{"formula": "BeGeAsP", "sg": "Cc", "xc": "the Wannier-Mott model (on r²SCAN's masses and permittivity)", "Eb (Wannier-Mott) [eV]": 0.024, "a_exc (Wannier-Mott) [angstrom]": 28.9}